Computed values

r2SCAN+rVV10 gives the Sr (111)–pseudobrookite-structured Ta3N5 (110) interface (remark: this method failed its lab check) a work of separation of 1.61 J/m^2, a metal–substrate work of adhesion W_a (not exceeding 2σ_metal) of 0.86 J/m^2 and an equilibrium contact angle of 0 deg.

r2SCAN+rVV10 gives R-3c Ba3W2O9 (11-23) grown on F-43m ZnS (110) a work of separation of 0.57 J/m^2, a shortest nearest-neighbor distance across the interface of 1.98 Å and a potential step due to the interface dipole of -1.57 eV.

r2SCAN+rVV10 gives Im-3m W (110) grown on Pm-3m PrCd (110) a work of separation of 3.00 J/m^2, a shortest nearest-neighbor distance across the interface of 2.84 Å and a Φ(W) − Φ(PrCd) of 1.47 eV.

r2SCAN+rVV10 gives P-3m1 PtTe2 (0001) grown on I41/amd TiO2 (101) (remark: this method failed a lab check: work of separation) a work of separation of 0.37 J/m^2.

r2SCAN+rVV10 predicts that the Pd (001)–rock salt-structured LiF (110) interface (remark: this method failed a lab check: a work of adhesion's change between two substrates) has a work of separation of 0.66 J/m^2, a metal–substrate work of adhesion W_a (not exceeding 2σ_metal) of 0.66 J/m^2 and an equilibrium contact angle of 133 deg.

r2SCAN+rVV10 gives R-3 CaPtF6 (01-12) grown on C2/m As2Te3 (001) a work of separation of 0.19 J/m^2, a shortest nearest-neighbor distance across the interface of 2.71 Å and a potential step due to the interface dipole of 0.51 eV.

r2SCAN+rVV10 predicts that Pm-3n W (111) grown on P4/nmm LaOF (101) (remark: this method failed a lab check: work of separation) has a work of separation of 2.15 J/m^2.

r2SCAN+rVV10 gives P21/m ZrSe3(001) on P42/nmc ZrO2(001) a work of separation of 0.36 J/m^2, a shortest nearest-neighbor distance across the interface of 3.21 Å and a potential step due to the interface dipole of -0.48 eV.

r2SCAN+rVV10 gives R-3c IrF3 (01-12) grown on F-43m GaP (110) a work of separation of 1.85 J/m^2, a shortest nearest-neighbor distance across the interface of 1.93 Å and a potential step due to the interface dipole of 2.20 eV.

r2SCAN+rVV10 predicts that R3c BiFeO3 (11-20) grown on F-43m GaP (110) has a work of separation of 1.45 J/m^2, a shortest nearest-neighbor distance across the interface of 1.88 Å and a potential step due to the interface dipole of -0.37 eV.

r2SCAN+rVV10 gives the Pt (111)–rock salt-structured MgO (110) interface (remark: this method failed a lab check: a work of adhesion's change between two substrates) a work of separation of 2.15 J/m^2, a metal–substrate work of adhesion W_a (not exceeding 2σ_metal) of 2.15 J/m^2 and an equilibrium contact angle of 89 deg. Experimentally, Pt on MgO has a work of adhesion of 1.51 J/m² ((100) face, solid metal particles, ultrahigh vacuum, GISAXS particle shape).

r2SCAN+rVV10 predicts that I-42d AgAlSe2(103) on I-42d CuGaTe2(103) has a work of separation of 1.34 J/m^2, a distance between the closest film and substrate atoms of 2.45 Å and an interface dipole barrier of 0.66 eV.